Computed values

* TiAgAl2 (110) (P4mm, no. 99), 10.5 Å film: GGA-PBEsol work function 4.15 eV
* MoCrC2 (P63/mmc, no. 194): TPSS density of states N(E) averaged over approximately EF ± 0.4 eV 0.573 states/eV per atom
* zinc orthotitanate (P4322, no. 95), S at the O position (S_O) (next to 1 Ti and 3 Zn), 1 in 16: GGA-PBEsol substitution energy E_sub 2.76 eV
* HfIr6Si4 (P-6m2, no. 187), neutral Si vacancy (V_Si) (6-fold site), 33-atom cell: DFT-LDA density of states N(E) averaged over approximately EF ± 0.4 eV 0.395 states/eV per atom
* Zr4CoAg (P4/mcc, no. 124): GGA-PBEsol frequency of the lowest Γ-point optical mode (negative values denote imaginary frequencies) 70.17 cm-1
* SrCuGe (P4/nmm, no. 129), Au at the Cu position (Au_Cu), 1 in 8: r²SCAN substitution energy E_sub -0.33 eV
* AuCuS4 (P2/c, no. 13): r²SCAN E_onset (α = 10 μm⁻¹) 0.765 eV, power reflection coefficient at 589 nm 35.84 %, RI at 589 nm 1.911, k at 589 nm 1.855, RI at 193 nm 2.124, k at 193 nm 1.422
* TaW3Se6Te2 (P3m1, no. 156), As at the Se position (As_Se) (site 6 of 6), 1 in 18: MACE-MPA-0 (machine-learned potential) (remark: doubtful: it includes the strain energy of another functional's geometry) substitution energy E_sub 1.24 eV